DFT results

crystal & symmetry & case & theory & remark & zinc-67 hyperfine interaction along the principal axis of weakest coupling [MHz] & ⁶⁷Zn HFC tensor eigenvalue of intermediate magnitude [MHz] & ⁶⁷Zn A-tensor principal value (largest by magnitude) [MHz] \\
\hline
wurtzite ZnO & - & silver substituting for zinc adjacent to magnesium substituting for zinc, charge +1, spin 1, about C1 symmetry, nucleus: Zn with 4 O at 1.95 to 2.03 Å, 3.31 Å from the atom with the most spin & HSE & the isotropic part lacks core polarization & -4.48 & -4.95 & -6.16 \\
monoclinic Ga₂O₃ & - & magnesium substituting for gallium adjacent to zinc substituting for gallium, charge 0, spin 1, on the Ga site with 4 O at a mean 1.84 Å and the Ga site with 6 O at a mean 2.00 Å, about C1 symmetry, nucleus: Zn with 4 O at 1.86 to 2.01 Å, part of the defect, 1.98 Å from the atom with the most spin & HSE & the ground state is unsure; the isotropic part lacks core polarization & -12.1 & -13.9 & -14.6 \\
bixbyite In2O3 & Ia-3 & Ga on In's site next to Zn on In's site, charge 0, spin 1/2, on the In site with 6 O at a mean 2.18 Å and the In site with 6 O at a mean 2.19 Å, about C1 symmetry, nucleus: Zn with 5 O at 2.00 to 2.30 Å, part of the defect, 2.66 Å from the atom with the most spin & HSE & a lower, rearranged state exists; the isotropic part lacks core polarization & -14.5 & -17.6 & -18.1 \\
Ga1 In1 O4 Zn1 & No. 10 & tin substituting for gallium adjacent to a zinc antisite on the gallium site, Ga and Zn ordered in rows, charge +1, spin 1/2, about C1 symmetry, nucleus: Zn with 4 O at 1.93 to 1.97 Å, 2.54 Å from the atom with the most spin & HSE & the isotropic part lacks core polarization & -12.8 & -18.6 & -19.9 \\
m-ZrO₂ & - & zinc substituting for zirconium, charge -1, spin 1/2, about C1 symmetry, nucleus: Zn with 3 O at 2.00 to 2.05 Å, part of the defect, 2.6 Å from the atom with the most spin & HSE & this charge is never the stable one; the isotropic part lacks core polarization & -10.5 & -12.7 & -14.2 \\